Simulation summary

Formula; Case; Theory; Remark; Core-level Zr 3d5/2 binding energy (from the vacuum level of the adsorbate-free surface, calibrated to one measured line) [eV]
hydroxylated monoclinic ZrO2(-111), with 4.5 bridging OH per nm²; "surface Zr atom (bonded to 6 O, and to N of the adsorbate; 1.8 Å below the adsorbate-free surface's top heavy atom) beside intact adsorbed aniline, coverage 0.75 per nm²"; HSE06 ΔSCF on r²SCAN+rVV10 geometries; "its lab check passed, but had no case like this; its calibration, in a metal, may not carry over; a bond of the surface opens; less sure for a transition metal in a compound"; 186.09